Computed values

MgHg2Zn2Te5 (#44) / r2SCAN / CBM effective mass: 0.08 m_e
Ba3SrZn2O6 (#5) / PBEsol (remark: doubtful) / CBM effective mass: 0.60 m_e